Within rev-vdW-DF2, HCHO on the (211) surface of rhodium is found to have a shortest interfacial C–Rh bond, adsorbate C to surface Rh of 2.09 Å, a shortest interfacial O–Rh bond, adsorbate O to surface Rh of 1.97 Å, an internal C-H bond length of the adsorbate of 1.11 Å and an internal C-O bond length of the adsorbate of 1.34 Å.